GeSi$_2$ (P3m1, No. 156), Sb$_{\mathrm{Ge}}$ center (next to 3 Ge and 1 Si), 1 in 12 by LDA -> lattice constant a 3.875 Å, lattice constant c 19.19 Å, mean distance from the doped site to its 4 nearest neighbours 2.574 Å, change in volume per atom 1.397 %
Al$_2$SeS (R3m, No. 160), 2D sheet, 3 layers by r2SCAN+D3(BJ) -> computed smallest direct gap 2.818 eV
RhGe(11$\bar{2}$0) (P6$_3$mc, No. 186), 7.4 Å film by PBE -> surface energy 0.65 J/m2
WMo2Si6 (Immm), (001) surface, 14.4 Å film by PBEsol -> mean distance to the nearest neighbour 2.564 Å, distance between the film's outermost nuclei 12.69 Å, shortest distance between two atoms 2.505 Å
Hf2CN (C2/m), neutral C vacancy, 32-atom cell by PBE -> density of states within about 0.4 eV of the Fermi level 0.243 states/eV per atom
HfZrSi2O8 (I-4), P substituting for O (site 1 of 2), 1 in 16 by SevenNet-0 (machine-learned potential) -> substitution energy 7.78 eV
Al$_6$Sb$_4$AsP (C222, No. 21) by HSE06 -> computed band gap 1.54 eV
Ti$_2$CN(110) (P4/mmm, No. 123), 8.5 Å film by PBE -> density of states within about 0.2 eV of the Fermi level 0.246 states/eV per atom
WReS$_4$ (Cm, No. 8), 2D sheet, 1 layer by optB88-vdW -> work function 4.52 eV
WMoSeTe$_3$ (P3m1, No. 156), Vac$_{\mathrm{Mo}}^{0}$ center, 24-atom cell by LDA (remark: doubtful: the moment doesn't fit the electron count, so bands are partly filled on this k-mesh) -> computed gap between filled and empty levels 0.000 eV
HfZrS$_4$ (C2/m, No. 12) by r2SCAN+D3(BJ) -> lattice constant a 13.30 Å, lattice constant b 3.645 Å, lattice constant c 12.62 Å, density 4.909 g/cm³, mean distance to the nearest neighbour 2.542 Å, β of the conventional cell 118.4 °
Ge$_2$Si (Pm, No. 6), Vac$_{\mathrm{Si}}^{0}$ center (site 4 of 4), 24-atom cell, Si-rich by PBE -> formation energy 2.19 eV
CaBrCl (P2/m), (110) surface, 3.5 Å film by LDA (remark: doubtful: it includes the strain energy of another functional's geometry) -> surface energy 0.42 J/m2
CoPtAl2 (Pmc21), (010) surface, 20.6 Å film by PBEsol -> density of states within about 0.2 eV of the Fermi level 0.686 states/eV per atom
AgTlSe (Pnma, No. 62), Sb$_{\mathrm{Se}}$ center, 1 in 8 by PBE -> substitution energy 1.24 eV
SnSiO4 (Pmmm) by PBEsol -> formation energy -2.06 eV/atom
PbTi$_3$ (P6$_3$/mmc, No. 194) by EAM (force field) -> volume 22.1 Å³/atom
beta-GaAlO$_3$(100), 5.8 Å film by MACE-MPA-0 (machine-learned potential) -> surface energy 0.58 J/m2
ZnSnSb2 (I-42d), (110) surface, 8.8 Å film by AM05 -> ionization potential 4.42 eV
BaPtSi, (001) film, about 10 Å thick (on the ordered crystal's own axes), with Ga for the outermost Pt by LDA -> density of states within about 0.2 eV of the Fermi level 0.436 states/eV per atom
epsilon-HfH$_2$(100) (I4/mmm, No. 139), 6.9 Å film by LDA (VWN) -> density of states within about 0.2 eV of the Fermi level 0.341 states/eV per atom
PdPTe(010) (Cm, No. 8), 5.4 Å film by LDA -> mean distance to the nearest neighbour 2.404 Å, distance between the film's outermost nuclei 3.862 Å, shortest distance between two atoms 2.328 Å
CaNiPI (R3m, No. 160), 2D sheet, 2 layers by LDA -> density of states within about 0.2 eV of the Fermi level 0.826 states/eV per atom, largest spin moment on one atom 0.000 μB
C54 TiGe$_2$ (Fddd, No. 70) by MS2 -> density of states within about 0.2 eV of the Fermi level 0.354 states/eV per atom
TiSnS$_4$(110) (Imma, No. 74), 5.0 Å film by HSE06 -> ionization potential 6.55 eV
NaAgO(110) (F$\bar{4}$3m, No. 216), 3.9 Å film by PBE -> electron affinity 3.95 eV
CsCl-type TlI(110) (Pm$\bar{3}$m, No. 221), 8.9 Å film by PBEsol -> electron affinity 3.88 eV [experiment: TlI (Cmcm): electron affinity = 3 eV (p-type)]
ZrMo$_2$O$_8$, Nb$_{\mathrm{Mo}}$ center in a sheet, 25% Nb by PBE -> net spin moment of the cell 1 μB
Hf$_2$ZrSe$_6$ (C2/m, No. 12) by MACE-MPA-0+D3(BJ) (machine-learned potential) -> formation energy -1.37 eV/atom
SnSi$_2$Ge (P3m1, No. 156) by PW91 (remark: doubtful: it includes the strain energy of another functional's geometry) -> energy of mixing from SnGe3 and SnSi3 in the P3m1 structure 20.44 meV/atom
TaTiSi$_2$, (010)-cut slab, about 10 Å thick (on the ordered crystal's own axes) by r2SCAN -> density of states at the Fermi level 0.412 states/eV per atom
Li$_2$Fe$_2$PAs (P4mm, No. 99), Cr$_{\mathrm{Fe}}$ center, 1 in 8 by PBEsol -> lattice constant a 3.682 Å, lattice constant c 6.020 Å, mean distance from the doped site to its 4 nearest neighbours 2.319 Å, change in volume per atom 0.642 %